Computed values

- BaSrZn₄O₆ (C2/m, No. 12): r2SCAN meta-GGA volume per atom 12.8 A^3/atom